The reaction O-H* + Hf(MeCp)2Me(OMe) → O-Hf(MeCp)2(OMe)* + CH4 (Hf(MeCp)2Me(OMe) = methoxo(methyl)bis(methylcyclopentadienyl)hafnium) at a full inhibitor layer of butylphosphonic acid (bound by BuPO3H2 + OH* → PC4H10O3* + H2O; 3.3 per nm²) on a-HfO2 with an OH site density of 6.7 sites/nm² (in-plane cell area 1.19 nm², pressure of the gas 10 Pa) was studied in transition-state theory on ωB97M-V//r2SCAN+rVV10 (remark: not checked against measurements; a spectator ligand has slipped on or left its metal; an unconfirmed saddle; one patch of a glass that a learned potential made; with estimated vibrations), where its log10 of the rate constant from the adsorbed state in s⁻¹ at 250 °C equals -15.1. N on O's site in amorphous In-Ga oxide (In:Ga = 2:1) (at an O site originally bonded to Ga at 1.81 Å, In at 2.14 Å, In at 2.28 Å) was studied in DFT (r2SCAN) (remark: a learned potential made the glass; not checked against measurements, and a related check on crystals missed; a single hole may be bound too weakly; one site in one model), where its effective U of the defect equals 0.90 eV. Within DD-r2SCAN, a Sb-for-Al substitution in alpha-Al2O3 (total magnetic moment 0 μB for q = 0 and 1 μB for q = -1) is found to have a ΔQ (0/-1) of 4.43 amu^½ Å and a maximum atomic displacement between charge states 0 and -1 of 0.36 Å. the fourth intermediate in the aqueous cleavage of the Si-N bond of Si(NHSiH3)3-NH2 (a cluster model of silicon nitride) by HF with H3PO4 (3 further explicit waters, etchant at 1 mol/L, its parts already together, associative path; at this point: adduct) was studied in ωB97M-V/SMD//B3LYP-D4, where its Si-N Wiberg bond order (bond to the leaving group) equals 0.46, its IAO-derived charge of the silicon center equals 1.76 e, its IAO charge on the leaving N equals -0.77 e and its Wiberg bond order of the new Si–F bond equals 0.45. The O–H complex (O(i)–H(i)) in HfZrO4 (space group Pc) (polar orthorhombic phase, Hf and Zr in alternate (001) planes, charge -3, C1 symmetry, local vibrational mode: the highest of 4) was studied in DFT (r2SCAN), where its deuterium isotopic shift Δν in the harmonic approximation (D substituted for the defect H) equals -469.5 1/cm and its H/D wavenumber ratio in the harmonic approximation on deuteration of the defect equals 1.399. Within DD-RSH-CAM, an Ag-for-Y substitution in bixbyite Y2O3 (8a site, CN = 6 (O), d_avg = 2.28 Å) is found to have a free-to-bound emission linewidth at room temperature (electron capture in charge state -1) of 0.77 eV. Interstitial O in AlN (electrically neutral) was studied in DFT (PBEsol), where its on-site spring constant k_min of oxygen in the most compliant direction equals 3.0 eV/Å², its intermediate principal on-site spring constant k_mid of oxygen equals 17.9 eV/Å² and its on-site force constant of O along the stiffest direction equals 42.6 eV/Å². a Si3≡C• dangling bond near the Al2O3/4H-SiC(0001) interface (1.0 Å into the 4H-SiC from interface 2, the C face, (000-1), of 4H-SiC against Al2O3, total charge 0, reaction: among the atoms of C• + H2, a step that breaks C-H and Al-H and forms C-H, Al-H and Al-H) was studied in r2SCAN+rVV10 (remark: one path at one site in one model; an end point may not be fully relaxed; the path dips below its start; the same calculation in HSE06 missed its lab check), where its reaction energy equals -0.65 eV. A surface O atom (bonded to H and 3 Zn; level with the adsorbate-free surface's top heavy atom) beside the adsorbed product of the step OH* + EtSH → SEt* + H2O on hydroxylated w-ZnO(0001) with a bridging OH coverage of 5.6 nm⁻² (adsorbate coverage of 0.92 per nm²) was studied in HSE06 ΔSCF on r2SCAN+rVV10 geometries (remark: its lab check passed, but had no case like this; the slab has an unscreened polarization field; the slab's own field lowers the top's lines by roughly 0.2 eV against the substrate's; the product may have lower forms), where its O 1s core ionization energy (relative to the vacuum level of the surface with no adsorbate, calibrated using one experimental peak) equals 534.41 eV and its O 1s relative binding energy (substrate line set to zero) equals 1.29 eV. Within rev-vdW-DF2, surface-bound HCHO on silicon-terminated CoSi2(111) (remark: this method missed its lab check) is found to have an Ead (negative = bound) of -1.22 eV and an energy of formation from CH4(g), H2O(g) and H2(g) of 1.11 eV. Within r2SCAN+rVV10 on rescaled PBEsol geometries, the step along [010] on the (100) surface of Rh (space group Fm-3m) (unreconstructed, one layer high) (remark: this method missed its lab check; run without spin, though a magnetic state lies lower) is found to have a step energy per unit length normalized to that of the step along [011] of 1.43 and a step formation energy β per unit length extrapolated to infinite terrace width from 5.7–13.2 Å wide terraces of 117.2 meV/Å. loss of one I atom from adsorbed SiH3I to the surface, forming SiH3* and I*, on Si-terminated TaSi2(10-12) was studied in optB88-vdW//rev-vdW-DF2 (remark: the same calculation in rev-vdW-DF2 missed its lab check; it probably has a faster way to split; the saddle is mainly another motion than the bond's breaking), where its activation barrier relative to the adsorbed reactant equals 0.15 eV and its transition-state level on the energy profile, with the gas-phase reactant as zero equals -0.29 eV. Within DFT-LDA, (Zn, Ti)-codoped w-AlN with Zn on 4.17% and Ti on 4.17% of cation sites (cell and ions relaxed to zero stress, single Al44Zn2Ti2N48 SQS cell) (remark: the same calculation in r2SCAN+rVV10 missed its lab check) is found to have a kt2 (electromechanical coupling) of 8.2 %. Within B2GP-PLYP-D3(BJ)//ωB97X-D3(BJ), gaseous CH3CHF2 (name: 1,1-difluoroethane) is found to have a vertical IP of 12.61 eV and an adiabatic IE of 11.60 eV. O_i near the interfaces of the HfO2/SiO2/Si(001) stack (d = 1.1 Å into a-SiO2 from interface #1, Si(001) (upper face)/SiO2, CN = 2 (to Si) for q = 0, CN = 2 (to Si) for q = -2) was studied in HISS (remark: one site in one model; one charge is only metastable; the defect moves or rebonds away from this site; not converged with the cell's size; its depth differs with its charge; the same calculation in HSE06 missed its lab check), where its (0/-1) charge transition level above the Si VBM equals 6.01 eV and its (-1/-2) charge transition level above the Si VBM equals -3.52 eV. Cl at the coincidence interface of Mo(110) with TiN(001) (most stable interstitial site, one solute atom per 0.84 nm², matched at 12:10 surface cells, rotated by 26.2°, TiN strained by -1.9% and -4.1%) was studied in DFT (r2SCAN) (remark: not checked against measurements; an idealized interface, with no sites tried inside the TiN), where its dopant or impurity segregation energy, bulk Mo substitutional site as zero (negative if trapped) equals -2.51 eV.